Simulation summary

r2SCAN gives orthorhombic Au<sub>8</sub>SnS<sub>6</sub> (space group Pna2<sub>1</sub>) an average volume per atom of 25 Å3/atom.

r2SCAN+rVV10 predicts that monoclinic RbSn<sub>2</sub>Sb<sub>2</sub> (space group C2/m) has a ΔE<sub>f</sub> of -0.3 eV/atom.

HSE06+D3 predicts that monoclinic BaBi<sub>2</sub>O<sub>4</sub> (space group C2/m) has a maximum phonon frequency ω<sub>max</sub> at Γ (HSE06, no NAC) of 685 cm⁻¹, a Raman scattering efficiency of the strongest peak above 50 cm⁻¹ (HSE06) of 492.3 10⁻⁹ per cm and steradian, a fraction of the total integrated Raman intensity in the strongest peak (HSE06) of 29 % and a total Raman dS/dΩ (HSE06, non-LO modes with ω > 50 cm⁻¹) of 1718.0 10⁻⁹ per cm and steradian.

phonons at Γ and the response to a field (r2SCAN) gives orthorhombic TlGaO<sub>2</sub> (space group Ima2) a DC dielectric constant specified in the AMSET settings of 21.5 and an effective polar optical phonon energy of 36 meV.

isotropic Eliashberg theory in PBEsol gives hexagonal Ho<sub>3</sub>N<sub>2</sub>Se (space group P6<sub>3</sub>/mmc) a superconducting critical temperature T<sub>c</sub> from the isotropic Eliashberg equations of 0.0 K.

r2SCAN+DMFT at 600 K with a fixed double counting gives TbFe2Al (space group P-3m1) (remark: 4f levels left out) a light transmittance τ<sub>v</sub> (metal film, thickness 10 nm, DMFT) of 23 %, a PM-phase bandgap E<sub>g</sub> in the DMFT calculation of optical spectra of 0.0 eV, a DMFT optical spectral weight below 0.5 eV relative to band theory of 94 %, an α(5000 nm) from DMFT of 24.9 per μm, a DMFT reflectance at 5000 nm of 82 % and a solar-weighted absorptance of a smooth, flat surface from dynamical mean-field theory of 38.4 %.

HSE06 gives monoclinic YScO<sub>2</sub>(O<sub>2</sub>) (space group Cm) a theoretical direct gap E<sub>g</sub>^dir of 5.60 eV and a theoretical band gap including spin-orbit coupling of 5.47 eV.

r2SCAN predicts that L12 Cu<sub>3</sub>Al has an electrical resistivity of a square nanowire 8 nm wide at 300 K (r2SCAN, with any SOC correction) of 12.7 μΩ cm, a Drude relaxation time at 300 K of 15.0 fs, a phonon contribution to the resistivity at 77 K from Ziman's formula with the r2SCAN functional and any spin-orbit coupling (SOC) correction of 0.61 μΩ cm, a Drude plasma frequency calculated with r2SCAN of 9.05 eV, a (1/ρ)(dρ/dT) of the phonon-limited resistivity at 300 K in r2SCAN with any SOC correction of 0.366 % per K and a r2SCAN electrical resistivity anisotropy ratio (max/min, including any SOC correction) of 1.00.